Within r²SCAN with HSE06 band edges, Al on Ga's site in CuAu-ordered GaAlAs2 (space group P-4m2) (in the growth that favours it most) is found to have a formation energy with the Fermi level at midgap of -0.01 eV.
Within r²SCAN with HSE06 band edges, interstitial Ge in Cu2GeSe3 (space group Cc) (in the growth that favours it most) (remark: further charges may be stable) is found to have a formation energy with the Fermi level at midgap of 1.99 eV.
Within r²SCAN with HSE06 band edges, O on N's site in BaSi7N10 (space group Pc) (site 2a at 0.22 0.16 0.34, in the growth that favours it most) is found to have a formation energy with the Fermi level at midgap of 0.47 eV.
Within r²SCAN with HSE06 band edges, As-site O in luzonite Ga0.75Al0.25As (in the growth that favours it most) (remark: further charges may be stable) is found to have a formation energy with the Fermi level at midgap of 3.54 eV.
In-site Sm in rhombohedral InSc3S6 (space group R3, no. 146) (in the growth that favours it most) was studied in r²SCAN with HSE06 band edges, where its formation energy with the Fermi level at midgap equals 0.32 eV.
Hf-site Nb in monoclinic HfTl2Se3 (space group P21/m, no. 11) (in the growth that favours it most) was studied in r²SCAN+rVV10 with HSE06 band edges, where its formation energy with the Fermi level at midgap equals 0.65 eV.
Within r²SCAN with HSE06 band edges, N on O's site in Nb2P4O15 (space group P21) (site 2a at 0.48 0.77 0.72, in the growth that favours it most) is found to have a formation energy with the Fermi level at midgap of 2.75 eV.
Mg-site Al in tetragonal GaMg2CuS4 (space group I-42m, no. 121) (in the growth that favours it most) was studied in r²SCAN with HSE06 band edges (remark: further charges may be stable), where its formation energy with the Fermi level at midgap equals 0.09 eV.
S-site F in orthorhombic Zn2HgS3 (space group Fdd2, no. 43) (site 16b at 0.02 0.42 0.62, in the growth that favours it most) was studied in r²SCAN with HSE06 band edges, where its formation energy with the Fermi level at midgap equals 0.61 eV.
Within r²SCAN with HSE06 band edges, Y-site Zr in rhombohedral Sr6YAlB6O18 (space group R-3, no. 148) (in the growth that favours it most) is found to have a formation energy with the Fermi level at midgap of -0.85 eV.
Interstitial F in monoclinic Sc2SrF8 (space group C2/m, no. 12) (in the growth that favours it most) was studied in r²SCAN with HSE06 band edges, where its formation energy with the Fermi level at midgap equals 0.82 eV.
Within r²SCAN+rVV10 with HSE06 band edges, Se-site Br in orthorhombic germanium diselenide (space group Fdd2, no. 43) (site 16b at 0.09 0.23 0.09, in the growth that favours it most) is found to have a formation energy with the Fermi level at midgap of 1.06 eV.
Al-site Mg in orthorhombic AlTbSr2Se5 (space group Cmc21, no. 36) (in the growth that favours it most) was studied in r²SCAN+rVV10 with HSE06 band edges, where its formation energy with the Fermi level at midgap equals 0.08 eV.
Interstitial Y in orthorhombic yttrium fluoride (in the growth that favours it most) was studied in r²SCAN with HSE06 band edges, where its formation energy with the Fermi level at midgap equals -0.98 eV.
Within r²SCAN with HSE06 band edges, La on Ca's site in CaMgSe2 (space group R-3m) (in the growth that favours it most) (remark: further charges may be stable) is found to have a formation energy with the Fermi level at midgap of -0.25 eV.
Within r²SCAN+rVV10 with HSE06 band edges, Ba-site La in monoclinic Al2CaBa2P4 (space group C2/m, no. 12) (in the growth that favours it most) is found to have a formation energy with the Fermi level at midgap of 0.27 eV.